Re at the Σ13 (510) symmetric tilt grain boundary about [001] in bcc Mo, one solute atom per 0.76 nm² | RPBE (remark: only its sign in r2SCAN was checked against measurements) | Rice-Wang change in the work of separation per solute atom (negative if embrittling) (solute at its most stable site on either fracture surface): 0.15 eV